Within r2SCAN, ordered MgGeP0.5As1.5 (C2) is found to have a hole mass (harmonic mean over directions) of 0.229 m_e.
NaAg3Cl2I2 (C2) was studied in SG4, where its hole mass (harmonic mean over directions) equals 0.787 m_e.
Within WC, ordered Cs0.25Rb0.25K0.5Cl (P2/m) (remark: doubtful) is found to have a hole mass (harmonic mean over directions) of 1.676 m_e.
LiCuAl2Se4 (I-4) was studied in MS0, where its hole mass (harmonic mean over directions) equals 0.938 m_e.
Ba3As2P (P-62m) was studied in r2SCAN, where its hole mass (harmonic mean over directions) equals 0.772 m_e.
ordered Ge0.125Si0.875C (R3m) was studied in PBEsol, where its hole mass (harmonic mean over directions) equals 0.620 m_e.
Within r2SCAN, La3YAl4S12 (Pm) is found to have a hole mass (harmonic mean over directions) of 0.590 m_e.
Within r²SCAN+rVV10, SrPbTeO6 (P312) is found to have a hole mass (harmonic mean over directions) of 4.418 m_e.
ZrHgS2 (R-3m) was studied in LAK, where its hole mass (harmonic mean over directions) equals 0.993 m_e.
AgLi4NBr2 (R-3m) was studied in LDA, where its hole mass (harmonic mean over directions) equals 0.742 m_e.
FrCs3Br4 (Cmmm) was studied in r²SCAN+D3(BJ)+SOC (remark: doubtful), where its hole mass (harmonic mean over directions) equals 1.508 m_e.
Within PBEsol, In3Al3P5Sb (Cm) is found to have a hole mass (harmonic mean over directions) of 0.259 m_e, a shear modulus (Hill average) of 34.19 GPa, a Young's modulus (Hill average) of 88.13 GPa, a Poisson's ratio (Hill average) of 0.289 and a Vickers hardness (empirical estimate) of 5.163 GPa.